Computed values

(HXe)(CN) in R3m, #160 by HSE06 → calculated band-gap energy 4.9 eV